Sr2GaPaO6 in P21/c | r²SCAN | average QTAIM charge of Sr 1.62 e | average QTAIM charge of Ga 2.00 e | average QTAIM charge of Pa 2.85 e | average QTAIM charge of O -1.35 e
LaNi8P5 in Pmmn | r²SCAN | (ρλ)_max (worst transport axis) 28.0 ×10⁻¹⁶ Ω m²
AgAu8Ga6 in R-3 | r²SCAN | absorptive part of the interband relative permittivity at 0.5 eV 81 | absorptive part of the interband relative permittivity at 0.75 eV 55 | absorptive part of the interband relative permittivity at 1 eV 43 | absorptive part of the interband relative permittivity at 1.25 eV 38 | absorptive part of the interband relative permittivity at 1.5 eV 30 | absorptive part of the interband relative permittivity at 2 eV 14
MgZr2Nb in P4/mmm | r²SCAN (remark: metallic, and in good metals electrons carry most of the heat) | ratio of bulk to shear moduli (K/G) 2.46 | longitudinal speed of sound 4.56 km s⁻¹ | transverse speed of sound 2.34 km s⁻¹ | vm 2.62 km s⁻¹ | Debye characteristic temperature 281 K | minimum lattice contribution to the thermal conductivity 0.67 W/mK